Calculated properties

Q: What does DFT-r2SCAN give for a neutral oxygen-site vacancy in orthorhombic Y₂ZrO₅ (Pnma, no. 62) (under oxygen-rich conditions)?
A: The formation energy is 6.51 eV.